r2SCAN+SOC run on KCdCl3 in Pnma, CB electrons finished: Seebeck coefficient at 600 K and a carrier concentration of 1e+18 cm⁻³ = -480 μV/K, Seebeck coefficient at 600 K and a carrier concentration of 1e+19 cm⁻³ = -285 μV/K, Seebeck coefficient at 600 K and a carrier concentration of 1e+20 cm⁻³ = -114 μV/K